First-principles data

free-standing (111) slab of polar orthorhombic (Pca21) Hf$_{0.5}$Zr$_{0.5}$O$_2$ with 5 cation layers, [001] polar axis, layer-by-layer Hf/Zr ordering, biaxial strain ε = +1.5%, adsorbate-free; r2SCAN+rVV10 (remark: not checked against measurements); mean bond distance from O to its 2 nearest-neighbor cations at the surface the polarization points away from: 2.00 Å; average partial charge (Bader) of O with cation coordination number 2 at the negative polar surface: -1.26 e; mean bond distance from O to its 3 nearest-neighbor cations at the surface the polarization points away from: 2.17 Å; average partial charge (Bader) of O with cation coordination number 3 at the negative polar surface: -1.34 e; mean bond distance from O to its 4 nearest-neighbor cations at the surface the polarization points away from: 2.21 Å; average partial charge (Bader) of O with cation coordination number 4 at the negative polar surface: -1.33 e
a free-standing (111) film of 5 cation layers cut from polar orthorhombic (Pca21) HfO2, polar axis c, with 1 × (O replaced by N on the positive face and O replaced by F on the negative face) per 45 Å² cell; r2SCAN+rVV10 (remark: not checked against measurements); average bond length of 2-fold coordinated O at the positive polar surface: 2.01 Å; mean QTAIM charge of O with 2 nearest-neighbour cations at the polarisation's positive face: -1.29 e; average bond length of 3-fold coordinated O at the positive polar surface: 2.16 Å; mean QTAIM charge of O with 3 nearest-neighbour cations at the polarisation's positive face: -1.34 e; average bond length of 4-fold coordinated O at the positive polar surface: 2.15 Å; mean QTAIM charge of O with 4 nearest-neighbour cations at the polarisation's positive face: -1.34 e
a free-standing (011) film of 8 cation layers cut from polar orthorhombic (Pca21) ZrO2, polar axis c, with 1 × (O replaced by N on the positive face and H⁺ added on the negative face) per 38 Å² cell; r2SCAN+rVV10 (remark: not checked against measurements); mean bond distance from O to its 2 nearest-neighbor cations at the surface the polarization points away from: 2.07 Å; average partial charge (Bader) of O with cation coordination number 2 at the negative polar surface: -1.31 e; mean bond distance from O to its 3 nearest-neighbor cations at the surface the polarization points away from: 2.13 Å; average partial charge (Bader) of O with cation coordination number 3 at the negative polar surface: -1.32 e; average cation–OH bond length for 2-fold coordinated OH on the negative polar surface: 2.22 Å; avg. Bader partial charge of OH (bound to 2 cations, negative polar surface): -0.72 e